DFT results

compound, space group, functional, remark, result
SiGe(110) on a LaScO₃(100) substrate, -, r2SCAN+rVV10 with HSE06 band edges, -, valence offset (film less substrate) 3.97 eV; conduction offset (film less substrate) -0.862 eV
monolayer Mo₀.₅W₀.₅Te₂ stacked on monolayer WSSe, -, HSE06 with r2SCAN's spin-orbit shift, -, calculated lower sheet's gap 1.90 eV; calculated upper sheet's gap 1.29 eV
Pnma ThS2(011) on F-43m GaAs(110), -, r2SCAN+rVV10, -, work of separation 0.841 J/m²; shortest distance across 2.35 Å; interface dipole -0.153 eV
InP(110) on a NaAlF₄(010) substrate, -, r2SCAN+rVV10 with HSE06 band edges, -, valence offset (film less substrate) 4.27 eV; conduction offset (film less substrate) -3.64 eV
Pb3Al on amorphous HfO2, -, r2SCAN with HSE06 band edges, a learned potential made the glass; doubtful, hole barrier 4.12 eV
"BAs(110) on trigonal SiO₂(10-11), lattice match 2", -, r2SCAN+rVV10, -, shortest distance across 1.41 Å
P6/mmm YGa2(0001) on 6H SiC(0001)B, -, r2SCAN+rVV10, this method failed a lab check: work of separation, work of separation 4.21 J/m²
Pa-3 RuTe2(100) on P42/mnm SnO2(110), -, r2SCAN+rVV10 with HSE06 band edges, -, valence offset (film less substrate) 1.72 eV; conduction offset (film less substrate) -0.435 eV
TlIn3Se4, I422, "HSE06 with spin-orbit coupling where it matters, at 300 K", -, density-of-states mass of the holes in HSE06 0.56 mₑ
TaN(11-20) (P-6m2) on Ti₃Al(0001), -, r2SCAN+rVV10, -, work of separation 4.83 J/m²; shortest distance across 2.21 Å; contact potential 0.280 eV
Ti₃AlC(100) on hexagonal Co(0001), -, r2SCAN+rVV10, -, work of separation 3.98 J/m²; shortest distance across 2.03 Å; contact potential -0.683 eV
"AlGaAs₂(112) [zincblende (110)] on a Si(100) substrate, lattice match 4", -, r2SCAN+rVV10 with HSE06 band edges, -, valence offset (film less substrate) -0.175 eV; conduction offset (film less substrate) 0.459 eV
orthorhombic BaTiO₃(100) on Cs₂O(10-14), -, r2SCAN+rVV10, -, work of separation 2.12 J/m²; shortest distance across 1.79 Å; interface dipole 3.76 eV
P3121 Te(10-10) on Pbcn Rh2O3(010), -, r2SCAN+rVV10, -, work of separation 1.37 J/m²; shortest distance across 2.16 Å; interface dipole -1.33 eV
Fm-3m Al(111) on Pm-3n Nb3Sn(111), -, r2SCAN+rVV10, -, work of separation 3.39 J/m²; shortest distance across 2.63 Å; contact potential 0.404 eV
Ni2PdSi, Cmcm, r²SCAN, -, shear modulus 67 GPa; Young's modulus 182 GPa